DFT results

crystal; space group; system; method; result
tetragonal BaAg2As2; P4/mmm; -; PBEsol+SOC; D(E) averaged from about 0.2 eV below to about 0.2 eV above E_F 0.395 states/eV per atom
ZrTe2; R-3m; at 3 GPa; HSE06+D3(BJ); "D(E) averaged from about 0.2 eV below to about 0.2 eV above E_F 0.237 states/eV per atom; average Fermi velocity 7.086 10⁵ m/s"
trigonal HfV3Si2C2; P3m1; -; DFT-LDA; D(E) averaged from about 0.2 eV below to about 0.2 eV above E_F 0.542 states/eV per atom
hexagonal Sc3NiAl5; P-62m; -; r2SCAN meta-GGA; D(E) averaged from about 0.2 eV below to about 0.2 eV above E_F 0.324 states/eV per atom
HfW; P4/nmm; -; SG4; "D(E) averaged from about 0.2 eV below to about 0.2 eV above E_F 1.276 states/eV per atom; average Fermi velocity 3.336 10⁵ m/s"
orthorhombic TiWCoCu; Pmmm; +2% axial strain along [001] at fixed cross-section; HSE06 hybrid DFT; "D(E) averaged from about 0.2 eV below to about 0.2 eV above E_F 0.646 states/eV per atom; average Fermi velocity 4.626 10⁵ m/s"
tetragonal LiCu2BiS4; I-42m; biaxially strained by -1.5% in the (001) plane; r²SCAN+SOC; "D(E) averaged from about 0.2 eV below to about 0.2 eV above E_F 0.434 states/eV per atom; energy difference ΔE with respect to the unstrained lattice 1.831 meV atom⁻¹; average of the two in-plane principal stresses (tension taken as positive) -0.830 GPa"
cubic ScAuCo4; F-43m; -; r2SCAN meta-GGA; "D(E) averaged from about 0.2 eV below to about 0.2 eV above E_F 0.923 states/eV per atom; spin polarization ratio near the Fermi energy -66.87 %; maximum site-projected spin moment 1.855 μ_B"
ScIrRhGa; F-43m; -; LDA (VWN); "D(E) averaged from about 0.2 eV below to about 0.2 eV above E_F 0.176 states/eV per atom; average Fermi velocity 4.426 10⁵ m/s"
BaRuAs2; R-3m; -; N12; D(E) averaged from about 0.2 eV below to about 0.2 eV above E_F 0.504 states/eV per atom
cubic IrRe3; Pm-3m; -; HSE06 hybrid DFT; "D(E) averaged from about 0.2 eV below to about 0.2 eV above E_F 0.579 states/eV per atom; average Fermi velocity 6.695 10⁵ m/s"
orthorhombic TiTa2W3; Cmm2; -; DFT-LDA; D(E) averaged from about 0.2 eV below to about 0.2 eV above E_F 0.951 states/eV per atom
trigonal diniobium carbide (Nb2C); P-3m1; biaxially strained by +0.8% in the (10-10) plane; HSE06 hybrid DFT; "D(E) averaged from about 0.2 eV below to about 0.2 eV above E_F 0.222 states/eV per atom; average Fermi velocity 3.709 10⁵ m/s; energy difference ΔE with respect to the unstrained lattice 1.938 meV atom⁻¹; average of the two in-plane principal stresses (tension taken as positive) 3.234 GPa"
cubic CoV; Pm-3m; -; r2SCAN meta-GGA; "D(E) averaged from about 0.2 eV below to about 0.2 eV above E_F 0.510 states/eV per atom; average Fermi velocity 3.108 10⁵ m/s; spin polarization ratio near the Fermi energy 68.31 %; maximum site-projected spin moment 1.545 μ_B"
cubic MgAu3B; Pm-3m; -; BLYP; D(E) averaged from about 0.2 eV below to about 0.2 eV above E_F 0.293 states/eV per atom
Mg2Cu3S4Te; R3m; +3% uniaxial strain along [0001]; r2SCAN meta-GGA; "D(E) averaged from about 0.2 eV below to about 0.2 eV above E_F 0.622 states/eV per atom; energy difference ΔE with respect to the unstrained lattice 5.014 meV atom⁻¹; uniaxial normal stress (compression negative) 2.657 GPa"